According to PBEsol+SOC, Sr2Cu3Ge [R-3m] (on the lattice of Sr2Pd3Ge) has a calculated band gap of 0.00 eV. According to GGA-PBEsol, LiC2N2Br [C2/m] has a lowest optical phonon at the zone centre (negative if imaginary) of -152.8 cm⁻¹, a mean electronic relative permittivity of 3.119 and a long-wavelength refractive index (mean over directions) of 1.766. According to SevenNet-0 (machine-learned potential), GaAgCuBO₄ [I4̄] has a formation energy of -1.34 eV/atom. According to PET-OMAD-S+D3(BJ) (machine-learned potential), LuRbTe₂ [R3̄m] has a volume of 33.1 Å³/atom.